First-principles data

When PbCd3Se2S2 [C2] is calculated with HSE06 (remark: doubtful: it includes the strain energy of another functional's geometry), the energy of mixing from PbCd3Se4 and PbCd3S4 in the I-42m structure is -0.764 meV/atom.